First-principles data

With PBE, we obtain for Ir3O8Ru (R-3) a lattice parameter a of 6.956 Å, a length of lattice vector c of 8.515 Å, a ρ of 11.25 g/cm3, an average distance from each atom to its closest neighbor of 2.006 Å, a shortest center-to-vertex distance in the O coordination polyhedron of 2.000 Å and a first-shell O bond distance (max.) of 2.022 Å.
With PBEsol, we obtain for Al5V2 (P4/mbm) (uniaxial strain ε = -1% along [100]) a density of states within about 0.4 eV of the Fermi energy of 0.592 states/eV per atom, an E_strain of 1.073 meV atom⁻¹ and a σ (uniaxial, tension positive) of -2.289 GPa.
With WC, we obtain for MoO2Zr (P-6) (remark: doubtful: it includes the strain energy of another functional's geometry) an E_f of -1.74 eV per atom.
Calculations on AlHfPtZr (F-43m) with PBEsol yield a cell volume per atom of 17.6 Å³/atom.
Calculations on Cs2ClBr (P4/mmm) (+3.6% biaxial strain in the (001) plane) with PBEsol yield a frequency of the lowest Γ-point optical mode (negative values denote imaginary frequencies) of 29.32 1/cm.
Calculations on ordered GeS0.6Te0.4 (I4/mmm) with LDA yield an E_f of -0.17 eV per atom.
Calculations on BaO6SrTi2 (P4/mmm) with r²SCANh (remark: doubtful: it includes the strain energy of another functional's geometry) yield a ΔE relative to the Amm2 configuration of 8.693 meV atom⁻¹.
Calculations on NbSiC2 (Pm) with PET-OMAD-S (machine-learned potential) yield an E_f of 0.06 eV per atom.
With PBE, we obtain for Al2InN4Y (Cm) a ρ of 5.646 g/cm3, an average distance from each atom to its closest neighbor of 2.075 Å, a lattice parameter a of 10.41 Å, a unit cell dimension b of 3.134 Å, a length of lattice vector c of 5.705 Å and a conventional unit-cell parameter β of 97.65 °.
Calculations on Sr2ZrNbO6 (P4/mmm) (started as P4mm) with SCAN (remark: doubtful: it includes the strain energy of another functional's geometry) yield a ΔE (vs. P4/mmm phase) of -0.14 meV atom⁻¹.
Calculations on Ge3Si7Sn2 (Cm) with PBEsol yield a calculated energy gap of 0.00 eV.
With PBEsol, we obtain for trigonal kalsilite (AlKO4Si) ((0001) biaxial strain, ε = -2%) an average electron effective mass of 0.48 m_e.